First-principles data

compound, space group, functional, remark, formation energy referenced to the I-42m phases of Na2CdSiSe4 and Na2CdSiS4 [meV/atom]
monoclinic Cd1 Na2 S2 Se2 Si1, C2, r2SCAN+D3(BJ), doubtful: it includes the strain energy of another functional's geometry, 3.584